GST-124 in R3m by rev-vdW-DF2 => cell volume per atom 31.2 Å³ per atom